According to r2SCAN+rVV10, a GaIn3Sb4(210) slab (space group P-43m) (Sb termination above InGa, from the bulk band edges) has an ionization energy of 4.6 eV.
At the r²SCAN level, a PdNd4O7(3-10) slab (space group P-1) (O termination above Nd3O5 (out of Nd6Pd2O10), Nd and O, from the bulk band edges) (remark: 4f levels left out) shows an ionization energy of 4.5 eV.
At the r2SCAN+rVV10 level, the (101) surface of InGaAs2 (space group I-42d) (ending in half a plane of As over In, from the bulk band edges) shows an ionization energy of 4.8 eV.
According to HSE, the (100) surface plane of Bi2WO6 (BWO) (space group Aea2) (a half layer of O termination above O, from the bulk band edges) has an ionization energy of 7.9 eV.
At the HSE level, a TaGaF6(100) slab (space group Fm-3m) (F termination above GaTaF4, from the bulk band edges) shows an ionization energy of 8.2 eV.
According to HSE, the (11-20) surface plane of CdCN2 (cadmium cyanamide) (space group R-3m) (CdCN2 termination above CdCN2, from the bulk band edges) has an ionization energy of 5.5 eV.
At the r2SCAN+rVV10 level, a GeAs2Se4(10-14) slab (space group R-3m) (a half layer of Ge termination above Se, from the bulk band edges) shows an ionization energy of 5.0 eV.
At the r2SCAN+rVV10 level, a Ba4P2O(110) slab (space group Cmce) (a half layer of O termination above P, from the bulk band edges) shows an ionization energy of 3.1 eV.